Calculated properties

trigonal HfReS2Te2 (No. 156) | PBE+D3(BJ) | ΔE_f: -0.55 eV per atom